| Crystal | Symmetry | Case | Theory | Remark | Result |
|---|---|---|---|---|---|
| interstitial hydrogen in an a-SiO₂ stack contacted on both sides by TiN(001) electrodes, with an O excess of 1.7 nm⁻² | - | distance to the outermost electrode plane 2.0 Å, interface 1, sheet density 8.6×10¹³ cm⁻² | r2SCAN | one site in one model; not checked against measurements | formation energy at the electrode's Fermi level (against H2 molecules) -0.24 eV |
| crystalline Cr(acac)3 | - | P21/c molecular crystal with 4 formula units in the primitive unit cell | r2SCAN+rVV10//rev-vdW-DF2 | the same calculation in rev-vdW-DF2 missed its lab check on differences between like compounds | static sublimation energy (no vibrations) 151.4 kJ/mol; sublimation enthalpy at 298 K 146.4 kJ/mol |
| amorphous mixed oxide of indium, gallium and zinc in the atomic proportions 2:1:1 | - | Zn atom (bonded to 4 O; 3.67 Å from the defect) at interstitial H (charge +1; as a hydroxyl; nearest metals In at 2.6 Å, In at 2.8 Å, Ga at 2.8 Å, In at 2.9 Å and Ga at 3.1 Å) | LAK on r2SCAN geometries | such values missed their lab check; a learned potential made the glass | quadrupole coupling C_Q of ⁶⁷Zn -20.7 MHz |
| near-interface Ge dangling bond with two Si and one Ge back-bonds at SiO₂ on strain-relaxed Si₀.₅Ge₀.₅(001) | - | 0.9 Å into the Si0.5Ge0.5 from interface 1, total charge 0, reaction: Ge• + H2 → Ge-H + H | HSE06 | one path at one site in one model; the released atom ends up bonded, not free; this method missed its lab check | energy of the initial state relative to the neutral dangling bond alone and H2 in the gas 0.05 eV; energy of the transition state relative to the neutral dangling bond alone and H2 in the gas 1.45 eV; energy of the final state relative to the neutral dangling bond alone and H2 in the gas 0.22 eV; reaction energy from separated reactants to separated products 1.27 eV |
| polar orthorhombic (Pca21) Hf₀.₅Zr₀.₅O₂ | - | (011)-oriented film, ε = -1% (biaxial), one Hf₁₆Zr₁₆O₆₄ special quasirandom structure, monodomain, x1 along the long cell axis, x3 along P referenced to fluorite | LDA | not checked against measurements | elastic constant C44 92 GPa; elastic constant C55 102 GPa; elastic constant C66 143 GPa |
| amorphous InGaZnO₄ (a-InGaZnO₄) | - | O atom (bonded to 1 In, 2 Ga and 1 Zn; 3.44 Å from the defect) at interstitial H (charge +1; as a hydroxyl; nearest metals Zn at 2.2 Å, Ga at 2.4 Å, In at 2.7 Å, Ga at 2.8 Å and In at 2.9 Å) | HSE06 on r2SCAN geometries | such values missed their lab check; a learned potential made the glass | quadrupole coupling C_Q of ¹⁷O -2.58 MHz |
| HfO₂(001) (monoclinic, hydroxylated, bridging OH at 7.6 nm⁻²) | - | Cl atom (in Cl4Ta; bonded to Ta, and to Hf of the surface) of the adsorbed product of the step O-H* + TaCl5 → O-TaCl4* + HCl, 0.95 nm⁻² coverage | r2SCAN ΔSCF on r2SCAN+rVV10 geometries | not checked against measurements; the product may have lower forms | core-level Cl 2p3/2 binding-energy shift (relative to Cl bonded to Ta in gaseous TaCl5, the mean over its unlike such atoms) -2.08 eV; initial-state part of the Cl 2p3/2 shift (relative to Cl bonded to Ta in gaseous TaCl5, the mean over its unlike such atoms) -1.04 eV; final-state (screening) part of the Cl 2p3/2 shift (relative to Cl bonded to Ta in gaseous TaCl5, the mean over its unlike such atoms) -1.04 eV |
| gaseous S2Cl2⁻ | - | doublet, anion of: disulfur dichloride | ωB97X-D3(BJ) | - | zero-point energy 0.093 eV |
| clean W(110) surface | - | reaction TaCl5 → TaCl4* + Cl* at a full inhibitor layer of (dimethylamino)trimethylsilane (bound by SiMe3(NMe2) → SiC5H14N* + ½ H2; 2.0 per nm²), 1.48 nm² periodic slab, gas held at 10 Pa | transition-state theory on rev-vdW-DF2//r2SCAN+rVV10 | not checked against measurements; from a constrained structure, not a true saddle; the inhibitors move aside, over an unknown barrier; the top may be a constrained point on the way into the layer; with estimated vibrations | Arrhenius activation energy of the reaction from the adsorbed state (400 °C) 0.27 eV; log10 of the rate constant of the reaction from the adsorbed state in s⁻¹ (400 °C) 11.6; log10 of the reverse rate constant in s⁻¹ (400 °C) -6.5; log10 of the reaction probability per collision (400 °C) -2.9 |
| pseudomorphic Rh film on W(110) | - | - | r2SCAN+rVV10 | this method missed its lab check on wetting | energy per atom to add monolayer 1 from the unstrained bulk metal (negative if it wets) -0.83 eV; energy per atom to add monolayer 2 from the unstrained bulk metal 0.46 eV; energy per atom to add monolayer 3 from the unstrained bulk metal 0.23 eV; change in surface energy from the first monolayer, against the bulk metal -1.87 J/m²; binding energy per atom of the first monolayer against free atoms (positive if bound) 6.61 eV; energy per atom to bury the first monolayer under the substrate's top layer 0.99 eV |
| bare C54-TiSi2(001) | - | surface Ti atom (bonded to H and 7 Si, and to N and Si of the adsorbate; 0.1 Å above the adsorbate-free surface's top heavy atom) beside reacted trisilylamine (split into H8NSi3 (on Si and Ti) and H (on Si and Ti)), coverage 0.64 per nm² | PBEsol ΔSCF on r2SCAN+rVV10 geometries | its lab check passed, but had no case like this; the thin slab distorts; the surface is metastable, as it has a lower form; other products may be lower | core-level Ti 2p3/2 binding-energy shift (relative to the substrate's own line) 0.60 eV |
| homogeneous gas reaction in which PtCl₂(CO)₂ oxidatively adds SiH₂Cl₂ to afford PtH(SiHCl₂)Cl₂(CO)₂ | - | - | ωB97M-V//ωB97X-D3(BJ) | - | Eckart tunneling factor at the highest transition state (100 °C) 1; Eckart tunneling factor at the highest transition state (200 °C) 1; Eckart tunneling factor at the highest transition state (300 °C) 1; Eckart tunneling factor at the highest transition state (400 °C) 1 |
| alpha-Al2O3 | R-3c | Ga on Al's site, net spin 0 μB at charge 0 and 1 μB at charge -1 | r2SCAN + one-dimensional multiphonon theory with HSE06 coupling | one charge is never the lowest (negative U); from an extrapolated curve; such values missed their lab check badly, and real capture can be far faster | direct multiphonon capture cross-section at 300 K (electron capture at charge 0) 4.4e-18 cm² |
| gaseous Si(NMe2)3 | - | name: tris(dimethylamido)silicon | binary-encounter-Bethe (BEB) theory on Hartree-Fock orbitals with an ωB97M-V threshold | not checked against measurements | total electron-impact ionization cross section at 50 eV 24.7 Å²; total electron-impact ionization cross section at 70 eV 26.3 Å²; total electron-impact ionization cross section at 100 eV 25.6 Å²; total electron-impact ionization cross section at 200 eV 20.3 Å²; total electron-impact ionization cross section at 500 eV 11.9 Å²; total electron-impact ionization cross section at 1000 eV 7.19 Å² |
| rock-salt SnP | - | relaxed using the r2SCAN functional | r2SCAN + Boltzmann transport with a constant mean free path | not checked against measurements | transverse orbital magnetoresistance Δρ/ρ (averaged over three axes, with field times mean free path at 100 T nm) 0.18 %; transverse orbital magnetoresistance Δρ/ρ (averaged over three axes, with field times mean free path at 1000 T nm) 7.8 %; longitudinal orbital magnetoresistance Δρ/ρ (averaged over three axes, with field times mean free path at 100 T nm) 0.047 %; longitudinal orbital magnetoresistance Δρ/ρ (averaged over three axes, with field times mean free path at 1000 T nm) 2.9 % |
| the gas-phase reaction [Mo(OMe)4]2 → 2 Mo(OMe)4 | - | - | a collision-limit estimate on r2SCAN-D4//PBE0-D3(BJ) | not checked against measurements; a ground state's spin is unsure | log10 of an upper bound on the high-pressure rate constant in s⁻¹ (200 °C) -0.3; log10 of an upper bound on the high-pressure rate constant in s⁻¹ (300 °C) 3.0; log10 of an upper bound on the high-pressure rate constant in s⁻¹ (400 °C) 5.2 |